Compound  System  Theory  Remark  O K-edge absorption intensity at the top of peak 1 of 2 (as a cross section) [Mb]  Cross section at the 2nd of 2 maxima in the O K-edge NEXAFS [Mb]
amorphous InGaZnO4 quenched at 3 K/ps  O atom (neighbours Zn at 1.97 Å (which has 4 O), In at 2.08 Å (5 O), In at 2.17 Å (6 O)), defect-free, quenched sample 1, 1 eV broadening, energy scale calibrated to ZnO's measured peak  r²SCAN with half a core hole  not checked against measurements; a learned potential made the glass  1.15  0.94